Calculated properties

CdZn₂O₃ (P2₁, No. 4), neutral O interstitial, 24-atom cell, chemical potentials of the pure elements by PBEsol -> E_form 1.5 eV
Y₂Ni₃Cu (P6₃/mmc, No. 194), neutral Cu-on-Y antisite, 36-atom cell, chemical potentials of the pure elements by r2SCAN -> E_form 0.4 eV
SnGe9Si2 (Cm), neutral Ge vacancy (site 5 of 9), 36-atom cell, from the pure elements by PBEsol -> E_form 2.5 eV
Y₃Sc₃In₂N₈ (Pm, No. 6), neutral missing In atom (site 2 of 2), 32-atom cell, chemical potentials of the pure elements by HSE06 (remark: doubtful: it includes the strain energy of another functional's geometry) -> E_form 6.4 eV
Zr3Co2Cu3 (P31m), neutral C interstitial, 24-atom cell, from the pure elements by PET-OMat-S (machine-learned potential) -> E_form 0.7 eV
Ba2Pt6SnGe (C2/m), neutral Ba vacancy, 30-atom cell, from the pure elements by PBEsol -> E_form 4.5 eV
Au₇AgIn₆Sn₂ (Pmm2, No. 25), neutral missing Au atom (site 2 of 5), 32-atom cell, chemical potentials of the pure elements by r2SCAN -> E_form 0.8 eV
Sc4SiAsS2 (P2/m), neutral As-on-S antisite (site 2 of 2), 32-atom cell, from the pure elements by r2SCAN -> E_form 1.2 eV
Ti₄Fe₅Al (P4/mmm, No. 123), neutral missing Al atom, 40-atom cell, chemical potentials of the pure elements by r²SCAN+rVV10 (remark: doubtful: it includes the strain energy of another functional's geometry) -> E_form 4.2 eV
V6Ge2P (P31m), neutral Ge vacancy, 27-atom cell, from the pure elements by PBEsol -> E_form 2.8 eV
CdZn₆Te₇ (R3m, No. 160), neutral missing Te atom (site 5 of 7), 42-atom cell, chemical potentials of the pure elements by r2SCAN -> E_form 3.3 eV
InGa₂P₃ (Pmn2₁, No. 31), neutral In-on-Ga antisite (site 2 of 2), 24-atom cell, chemical potentials of the pure elements by LAK (remark: doubtful: it includes the strain energy of another functional's geometry) -> E_form 0.6 eV
Sr2PtNi3Sb4 (P-4m2), neutral Sb vacancy (site 2 of 3), 30-atom cell, from the pure elements by optB88-vdW (remark: doubtful: it includes the strain energy of another functional's geometry) -> E_form 0.9 eV
Ge₅Se₂Te₃ (Cm, No. 8), neutral missing Ge atom (site 4 of 5), 30-atom cell, chemical potentials of the pure elements by r2SCAN -> E_form 0.4 eV
RbCdInCl₆ (P312, No. 149), neutral H interstitial defect, 27-atom cell, chemical potentials of the pure elements by MACE-MPA-0 (machine-learned potential) -> E_form 1.0 eV
LaNiCu₁₁ (P1̄, No. 2), neutral missing Cu atom (next to 9 Cu, 2 La and 1 Ni), 26-atom cell, chemical potentials of the pure elements by HSE06 (remark: doubtful: it includes the strain energy of another functional's geometry) -> E_form 1.0 eV